DFT results

CaTe2 in I4/mcm; r2SCAN+rVV10 shifted to the HSE06 gap; refractive index for 589 nm light polarised normal to the c axis 4.63; refractive index for 589 nm light polarised parallel to the c-axis 2.98
cubic Li4LaCu3F12 in Im-3, #204; r2SCAN+U; ε′(633 nm) 2.7; imaginary relative permittivity (2nk) at 633 nm 0.00
orthorhombic CaV2O(PO4)2 in Pnma, #62; r2SCAN+U; magnetic polarization J 0.28 T
trigonal CsFeIO6 in P312, #149; r2SCAN; volume per atom 16.9 A^3/atom